Simulation summary

The reaction N-H* + Mo(NtBu)2(NMe2)2 → N-Mo(NtBu)2(NMe2)* + HNMe2 (Mo(NtBu)2(NMe2)2 = bis(tert-butylimido)bis(dimethylamido)molybdenum) on AlN(0001), with NH2 on three in four of the top Al atoms and NH3 on the rest (1.00 nm² cell, gas at 10 Pa) was studied in transition-state theory on HSE06-D3(BJ)//r2SCAN+rVV10 (remark: r2SCAN+rVV10 missed its lab check on sticking probabilities; a lower path may exist; crowded by its periodic images; the polar slab has an unscreened field), where its Arrhenius Ea of the reaction from the adsorbed state at 250 °C equals 1.25 eV and its log10 of the rate constant from the adsorbed state in s⁻¹ at 250 °C equals -3.1.
A vacancy of Ga next to a vacancy of N in wurtzite GaN (space group P63mc) (charge +3, spin 3/2, about Cs symmetry, nucleus: Ga with 4 N at 1.93 to 1.94 Å, 1.94 Å from the atom with the most spin, mean of 2 alike, the higher in isotropic coupling's size of 2 such) was studied in DD-PBE0 on HSE06 geometries (remark: a state with opposed spins is lower; the ground state is unsure), where its ⁶⁹Ga quadrupole coupling constant equals 11.5 MHz and its atomic spin population (Voronoi partitioning) equals -0.004 electrons.
Within CCSD(T)//PBE0-D3(BJ), the gas-phase reaction B(OH)2 → B(OH) + OH (remark: not checked against measurements) is found to have a bond dissociation enthalpy at 298 K of 401.9 kJ/mol.
Within rev-vdW-DF2 on r2SCAN+rVV10 geometries, one H2 molecule in organosilicate glass (SiCOH) with CH3/Si = 1 (Si22C22O33H66 model) (remark: not checked against measurements; the glass is a bond-switching model) is found to have an activation energy for permeation, from the gas phase to the top of the easiest path through the glass (median of 5 cells) of 0.13 eV and a median migration energy Em of 5 model cells (deepest site to the peak of the lowest-barrier path across the glass) of 0.26 eV.
GaAs (space group F-43m) (under a constant hydrostatic tension of 2 GPa, in shear on (111) along [11-2], other stresses relaxed, stress and strain counted from the hydrostatic state) was studied in DFT (PBEsol) (remark: not checked against measurements; another distortion may set in much earlier), where its theoretical strength in shear τth (first local maximum of the Cauchy stress) equals 5.24 GPa and its critical engineering shear strain at the stress peak equals 31.5 %.
cyclo-CH(CH2CH3)CH2CH2CH2CH2 adsorbed on Rh(211) was studied in detailed balance with unit sticking on r2SCAN+rVV10//rev-vdW-DF2 (remark: the same calculation in rev-vdW-DF2 missed its lab check on binding energies; the slab's lower magnetic state isn't used), where its log10 k_des (s⁻¹) at 200 °C equals 3.7, its log10 k_des (s⁻¹) at 300 °C equals 6.0 and its log10 k_des (s⁻¹) at 400 °C equals 7.6.
An O atom (bonded to 1 In, 2 Ga and 1 Zn at 1.83 to 2.45 Å) in amorphous InGaZnO4 (defect-free, quenched sample 7) was studied in DFT (r2SCAN) (remark: such values missed their lab check; a learned potential made the glass; the sign means little, as η is near 1), where its ¹⁷O quadrupolar coupling constant C_Q equals 4.33 MHz and its EFG tensor asymmetry equals 0.91.
Within DFT (r2SCAN), an In atom (bonded to 4 O; 2.96 Å from the defect) at an O vacancy (charge 0; the missing O was bonded to 2 In and 1 Ga; nearest metals In at 2.2 Å, In at 2.3 Å, Ga at 2.9 Å, In at 3.0 Å and Zn at 3.4 Å) in amorphous indium gallium zinc oxide with an atomic ratio of In:Ga:Zn = 2:3:1 (remark: such values missed their lab check, which had only other elements; a learned potential made the glass; it may ionize in a larger cell) is found to have a ¹¹⁵In nuclear quadrupole coupling constant (C_Q) of -197 MHz and an EFG tensor asymmetry of 0.56.
the gas-phase reaction Al(CH3CH(CH3)O)(CH3)2 + cyclo[NHSiH2NHSiH2] → Al(NHSiH2NHSiH2OCH(CH3)2)(CH3)2 (second reactant: a molecular model of a silazane ring of two Si; surface modeled: silicon nitride) was studied in ωB97X-D3(BJ), where its internuclear separation of the reacting Al–O bond in the first reactant equals 1.70 angstrom, its Al-O Mayer BO (reacting bond, reactant 1) equals 1.14 and its first reactant's Hirshfeld charge on aluminum equals 0.61 e.
Within scalar-relativistic ωB97M-V, an isolated pair of neutral K and Zr atoms (lowest electronic state found, head-on collision, by centre-of-mass energy) (remark: not checked against measurements) is found to have an apsis of the collision at 1000 eV of 0.557 angstrom and an apsis of the collision at 3000 eV of 0.3818 angstrom.
Within scalar-relativistic PBE0, an isolated neutral Sr–Os atom pair (lowest electronic state found, relative to the separate atoms) (remark: not checked against measurements; lacks spin-orbit coupling, which matters here) is found to have an interatomic potential at 1.1 Å of 139.8 eV, an interatomic potential at 1.2 Å of 86.87 eV, an interatomic potential at 1.3 Å of 53.79 eV, an interatomic potential at 1.4 Å of 32.86 eV, an interatomic potential at 1.5 Å of 19.61 eV and an interatomic potential at 1.6 Å of 11.36 eV.
Hf_Zr defect in a free-standing 1T-ZrS2 monolayer was studied in dielectric-dependent range-separated hybrid r2SCAN (remark: the defect holds the carrier little better than the perfect sheet does; such values missed their lab check), where its ε(2+/0) − Ev equals 0.23 eV, its Ec − ε(2+/0) equals 2.62 eV and its defect level ε(+2/0) with respect to the vacuum level equals -7.27 eV.
The reaction Hf(NEtMe)4 → C12H31HfN4* + H* (by C-H scission; Hf(NEtMe)4 = tetrakis(ethylmethylamido)hafnium) at a full inhibitor layer of 3-hexyne (bound by hexyne → C6H9* + ½ H2; 3.4 per nm²) on clean W(110) (1.48 nm² cell, gas at 10 Pa) was studied in transition-state theory on optB88-vdW//r2SCAN+rVV10 (remark: not checked against measurements; assumes that the H is carried off; with estimated vibrations), where its log10(r_net / s⁻¹) per site at 150 °C, competing reactions neglected equals -19.5, its log10(r_net / s⁻¹) per site at 250 °C, competing reactions neglected equals -17.2 and its log10(r_net / s⁻¹) per site at 350 °C, competing reactions neglected equals -15.6.
The oxygen-nitrogen pair (O_i–N_i) in diamond cubic Si (charge +1, Cs symmetry, local vibrational mode: the 3rd highest of 6) was studied in DFT (r2SCAN), where its kinetic energy distribution (KED) fraction for the O atom in the defect equals 0.78, its kinetic energy distribution (KED) fraction for one silicon atom 1.74 Å from the defect's nitrogen equals 0.10, its kinetic energy distribution (KED) fraction for the N atom in the defect equals 0.05, its kinetic energy distribution (KED) fraction for one silicon atom 1.78 Å from the defect's oxygen equals 0.04 and its angle between ⟨111⟩ and the displacement of the defect O atom equals 1 °.
Within r2SCAN + one-dimensional multiphonon theory with HSE06 coupling, rhodium in an interstitial position in alpha-Al2O3 (space group R-3c) (net spin 2 μB at charge +1 and 1 μB at charge 0) (remark: from an extrapolated curve; other routes probably dominate; near or past the s-wave limit, so it only shows fast capture; such values missed their lab check badly, and real capture can be far faster) is found to have an electron capture cross section by direct multiphonon emission at 300 K for the defect in charge state +1 of 4.3e-13 cm².
the reaction Ti(C6H6)2(g) + 3/2 [Al(N(CH3)2)3]2(g) → Al3Ti(s) + 2 C6H6(g) + 9 CH3NCH2(g) + 9/2 H2(g) was studied in rev-vdW-DF2 (remark: this method missed its lab check, putting depositions too far uphill), where its ΔE_elec of reaction equals 14.39 eV, its Gibbs free energy change at 200 °C for gaseous reactants and products each at 1 bar equals 3.12 eV, its Gibbs free energy change at 300 °C for gaseous reactants and products each at 1 bar equals 1.13 eV and its Gibbs free energy change at 400 °C for gaseous reactants and products each at 1 bar equals -0.88 eV.
The initial uptake of triisobutylaluminium with no inhibitor on pair of bare W(110) and, as its reference, amorphous SiO2 with 4.1 OH/nm² (precursor at 10 Pa) was studied in transition-state theory on r2SCAN+rVV10 (no better than guessing on published processes) (remark: this method missed its lab check on sticking probabilities; first steps on ideal surfaces, not a film's selectivity; one patch of a glass that a learned potential made; the slab has a lower form; this approach missed its lab check on selectivity; uptake on W(110) may be too high), where its decadic logarithm of the uptake rate ratio r(W(110))/r(SiO2) at 150 °C equals 0.0, its decadic logarithm of the uptake rate ratio r(W(110))/r(SiO2) at 250 °C equals 0.0 and its decadic logarithm of the uptake rate ratio r(W(110))/r(SiO2) at 350 °C equals 0.0.
Within rev-vdW-DF2, the reaction HCN* → CH* + N* on Si-terminated CoSi2(111) is found to have a stretched C-N bond length in the TS geometry (bond breaking) of 2.19 angstrom, a magnitude of the TS imaginary frequency with the slab atoms held fixed of 220 cm-1, a q_Bader(ads) at the TS of -2.57 e and an E_ZPE(TS) − E_ZPE(IS) of -0.07 eV.
An O atom (bonded to 3 Ga; 3.02 Å from the defect) at an O vacancy holding one H (charge -1; as H on metal; the missing O was bonded to 1 In, 1 Ga and 2 Zn; nearest metals Zn at 1.4 Å, Ga at 1.6 Å, Zn at 2.3 Å, In at 2.4 Å and Ga at 3.4 Å) in amorphous indium gallium zinc oxide with an atomic ratio of In:Ga:Zn = 1:3:2 was studied in DFT (r2SCAN) (remark: such values missed their lab check; a learned potential made the glass; it may ionize in a larger cell; metals trap two of the electrons, and in HSE06 such forms are almost never as stable as charge +1), where its ¹⁷O quadrupolar coupling constant C_Q equals 5.87 MHz and its EFG tensor asymmetry equals 0.23.
a vacant Rh site on the Rh/Si-terminated (101) facet of RhSi (structure type MnP) (top atoms shifted to the lowest form found in the cut's own cell) was studied in DFT (r2SCAN) (remark: not checked against measurements), where its effective formation energy (stoichiometric bulk reference, 300 °C) equals 1.14 eV.
N at the coincidence interface of Ru(0001) with N-terminated TiN(111) (one solute atom per 1.01 nm², matched at 16:13 surface cells, rotated by 13.9°, TiN strained by 0.3% and 0.3%) was studied in RPBE (remark: the same calculation in r2SCAN missed its lab check; an idealized interface, with no sites tried inside the TiN), where its ΔW_sep per solute atom (Rice-Wang), solute on the TiN fracture surface, negative for embrittlement equals -1.08 eV.
Rh on Sc's site in Al3Sc (space group Pm-3m) was studied in PBEsol on r2SCAN geometries (remark: not checked against measurements), where its dissolution energy of Rh with elemental bulk Rh and Sc as reference states equals 1.02 eV.
the first transition state in the aqueous cleavage of the Si-N bond of Si(OSi(OH)3)(OH)2-NHSiH3 (a cluster model of nitride with silica on it) by water (helped by H3PO4) (3 further explicit waters, etchant at 1 mol/L, associative path; at this point: Si-O forms) was studied in B3LYP-D4/C-PCM, where its length of the Si–N bond to the leaving group equals 1.860 angstrom, its absolute value of the imaginary frequency equals 122 cm-1, its interatomic distance r(Si-O) for the developing bond equals 2.425 angstrom and its forming bond–leaving group bond angle equals 177 °.
Mo solutes at the symmetric Σ7 (21-30)[0001] tilt boundary in hcp Ru (substituting for Ru, 1.64 solute atoms per nm²) was studied in LAK + Landauer transport (remark: the same calculation in r2SCAN missed its lab check on pure metals' clean boundaries; may not be converged), where its impurity-induced excess boundary resistance (resistance × area) equals 0.037 fΩ m², its AR equals 0.616 fΩ m², its average electron reflection coefficient equals 47.5 % and its conductance per area from the Landauer formula equals 0.7714 ×10¹⁵ S/m².
Substitutional zinc on the carbon site in 3C-SiC (space group F-43m) (with the pure elements as reservoirs) was studied in hybrid DFT (HSE06) (remark: not checked against measurements), where its defect formation energy at the valence band maximum (q = -1) equals 9.83 eV.
a 2-atom Ag cluster on Ti(0001) (lowest form found, unreacted with the surface) was studied in r2SCAN+rVV10 (remark: this method missed its lab check; the slab's magnetism may be an artefact), where its energy gain per atom on clustering of isolated adatoms (positive if clustering is favourable) equals 0.13 eV, its ΔE for detaching one adatom to infinite separation on the surface equals 0.26 eV, its formation energy per atom relative to the bulk metal equals 0.02 eV and its E_bind per atom, free-atom reference (positive = stable) equals 3.15 eV.
Within DD-PBE0, the O-site F dopant in amorphous InGaZnO (In/Ga/Zn = 1/1/2) (at an O site originally bonded to Zn at 1.92 Å, Zn at 1.95 Å, In at 2.11 Å, Fermi level at the conduction band minimum, against ½F2 and ½O2) (remark: a learned potential made the glass; not checked against measurements; one site in one model; includes a lasting rearrangement of the glass) is found to have a ΔEf (charge -1) of -0.78 eV.
an isolated pair of neutral Ni and Nb atoms (lowest electronic state found, relative to the separate atoms) was studied in scalar-relativistic CCSD(T) (remark: not checked against measurements), where its interatomic potential at 0.7 Å equals 539.4 eV, its interatomic potential at 1.1 Å equals 62.57 eV, its interatomic potential at 1.2 Å equals 36.89 eV, its interatomic potential at 1.3 Å equals 21.06 eV, its interatomic potential at 1.4 Å equals 11.49 eV and its interatomic potential at 1.5 Å equals 5.678 eV.
Within DFT (r2SCAN), an additional nickel atom in the amorphous Al2O3 matrix (charge 0, mean over cells' lowest sites) (remark: not checked against measurements; a learned potential made the glass) is found to have a solution energy referenced to bulk Ni of 2.46 eV and a dissolution energy with respect to a free Ni atom of -2.14 eV.
the reaction Al(CH3CH(CH2)CH3)3(g) + Co(EtCp)2(g) → CoAl(s) + 2 cyclo[C(CHCH3)CHCHCHCH](g) + CH3CH(CH3)CH3(g) + 2 CH3C(CH2)CH3(g) + 3/2 H2(g) was studied in optB88-vdW//rev-vdW-DF2 (remark: this method missed its lab check, putting depositions too far uphill), where its ΔE_elec of reaction equals 1.58 eV, its Gibbs free energy change at 200 °C for gaseous reactants and products each at 1 bar equals -2.10 eV, its Gibbs free energy change at 300 °C for gaseous reactants and products each at 1 bar equals -2.77 eV and its Gibbs free energy change at 400 °C for gaseous reactants and products each at 1 bar equals -3.43 eV.
Within RPBE//rev-vdW-DF2, CFO* → CF* + O* on Ir(211) (remark: not checked against measurements) is found to have a ΔrE for separately adsorbed species of 0.06 eV.
an isolated pair of neutral Cs and Bi atoms (lowest electronic state found, head-on collision, by centre-of-mass energy) was studied in scalar-relativistic CCSD(T) (remark: not checked against measurements; lacks spin-orbit coupling, which matters here), where its apsis of the collision at 1 eV equals 2.629 angstrom, its apsis of the collision at 3 eV equals 2.352 angstrom, its apsis of the collision at 10 eV equals 2.026 angstrom, its apsis of the collision at 30 eV equals 1.712 angstrom and its apsis of the collision at 100 eV equals 1.364 angstrom.